At the r2SCAN+U level, ZnNiAs2O7 (P21/c) shows a separation of the two highest valence bands in the VBM spin channel of 0.00 eV. According to r2SCAN+rVV10, monoclinic PtH2Cl6 (C2/c, No. 15) has a Pt 5d orbital occupancy per atom of 8.0, a centre of gravity of the occupied Pt 5d states with respect to the top of the valence band of -3.78 eV, a H 1s orbital occupancy per atom of 0.4, a centre of gravity of the occupied H 1s states with respect to the top of the valence band of -4.98 eV, a Cl 3p orbital occupancy per atom of 5.3 and a centre of gravity of the occupied Cl 3p states with respect to the top of the valence band of -2.14 eV. According to r2SCAN+rVV10, monoclinic potassium strontium copper chloride K2SrCu2Cl6 (C2/m, No. 12) has a Sr quadrupolar coupling magnitude of 23.7 MHz, a highest zero-field quadrupole resonance frequency of the Sr nuclei of 3.92 MHz, a Vzz at the Cu nucleus of 11.6 ×10²¹ V/m², a Cu quadrupolar asymmetry parameter ηQ of 0.07, a Cu quadrupolar coupling magnitude of 61.5 MHz and a highest zero-field quadrupole resonance frequency of the Cu nuclei of 30.8 MHz. According to r2SCAN, RhPtGe2 (Pmc21) has an abs. cross section per particle volume (small sphere in water, 400–700 nm) of 9.9 μm²/μm³ and an abs. cross section per particle volume (small sphere in water, 700–1350 nm) of 3.7 μm²/μm³. According to r2SCAN+U+rVV10, triclinic thallium iron bromide Tl6Fe3Br14 (P1, No. 1) has a formation energy per atom of -0.84 eV atom⁻¹. According to r2SCAN+U, monoclinic lanthanum copper titanium oxide La2CuTiO6 (P2_1/c, No. 14) has a net spin moment of 0.00 μB per atom. At the r2SCAN level, tetragonal intermetallic Zr2PdCu (P4/mmm, No. 123) shows an abs. cross section per particle volume (small sphere in water, 400–700 nm) of 26 μm²/μm³ and an abs. cross section per particle volume (small sphere in water, 700–1350 nm) of 5.3 μm²/μm³. At the HSE06 level, cubic barium neodymium iridium oxide Ba2NdIrO6 (Fm-3m, No. 225) (remark: 4f levels left out) shows a computed VBM–CBM gap of 0.82 eV. At the r2SCAN level, orthorhombic sodium copper iridium fluoride Na2CuIrF7 (Imma, No. 74) shows a Cu 3d orbital occupancy per atom of 9.1, a centre of gravity of the occupied Cu 3d states with respect to the top of the valence band of -2.68 eV, an Ir 5d orbital occupancy per atom of 6.9, a centre of gravity of the occupied Ir 5d states with respect to the top of the valence band of -1.96 eV, a F 2p orbital occupancy per atom of 5.7 and a centre of gravity of the occupied F 2p states with respect to the top of the valence band of -5.27 eV. At the r2SCAN level, hexagonal intermetallic Ca3PtSn5 (P-62m, No. 189) shows an unscreened plasma frequency of 4.15 eV, a Fermi-surface rms average of vF of 6.64 ×10⁵ m/s, a λ × ρ0 of 20.0 ×10⁻¹⁶ Ω m², a plasma frequency along the direction where it is lowest of 3.42 eV, a maximum plasma energy ħω_p of 4.47 eV and a best-axis ρλ of 17.7 ×10⁻¹⁶ Ω m². According to r2SCAN+rVV10, triclinic lead rhenium fluoride Pb2ReF8 (P-1, No. 2) has a ΔE_hull of 0.0 meV/atom, a cohesive energy of 4.44 eV atom⁻¹, a mass per unit volume of 8.07 g cm⁻³ and a heat of formation with spin-orbit effects included of -2.433 eV atom⁻¹. At the r2SCAN level, tetragonal potassium actinium titanium oxide K2Ac2Ti3O10 (I4/mmm, No. 139) shows an incompressibility of 115 GPa.